Formula & Symmetry & Functional & Mean atomic volume [Å3/atom] \\
\hline
Hf2ZrGa3 & Cmmm & MACE-MPA-0 (machine-learned potential) & 18.5 \\